Simulation summary

Q: What does r2SCAN+rVV10 give for SbTe [Imm2]?
A: The distance to the convex hull is 79 meV/atom, the band-structure Sommerfeld coefficient γ_band is 0.14 mJ/(mol K²) and the E_form (SOC) is -0.029 eV/atom.

Task: estimate the r2SCAN result for NOSe2Sm3 [C2/m].
Answer: distance to the convex hull 2 meV/atom